Relaxed structures from a DFT study of the gas-phase protolysis WO2Cl2 + PH3 → WO2(PH2)Cl + HCl

They can include metastable forms and fragments. Learned potentials proposed many of the starting structures.

A free molecule (1 Cl, 2 H, 2 O, 1 P and 1 W atoms, singlet), relaxed in ωB97X-D3(BJ):
7
pbc="F F F"
W -0.35 0.53 0.575
Cl 1.595 0.715 1.718
O -0.885 2.003 -0.062
O -1.593 -0.157 1.494
P -0.21 -0.923 -1.378
H 0.45 -1.903 -0.583
H 0.992 -0.263 -1.764

The reactants' complex (2 Cl, 3 H, 2 O, 1 P and 1 W atoms, singlet), relaxed in ωB97X-D3(BJ):
9
pbc="F F F"
W -0.578 -0.387 -0.991
Cl -2.122 0.392 0.624
Cl -2.326 -0.876 -2.386
O 0.392 0.676 -1.9
O 0.241 -1.868 -0.818
P 0.851 0.375 1.001
H 0.589 -0.283 2.212
H 0.706 1.723 1.364
H 2.248 0.248 0.893
